| crystal | space group | case | functional | elastic Debye temperature [K] |
|---|---|---|---|---|
| monoclinic Ca4Pd3PtZn2 | C2, #5 | - | r2SCAN meta-GGA | 262.9 |
| rhombohedral Na2InBiBr6 | R3, #146 | - | DFT (PBEsol) | 112.2 |
| tetragonal Y2MgAl | P4/mmm, #123 | - | DFT (PBEsol) | 330.3 |
| orthorhombic ordered Mg0.5Hg0.5S0.75Se0.25 | Cmm2, #35 | lattice fixed to that of Mg2Cd2S3Se | DFT (PBEsol) | 196.2 |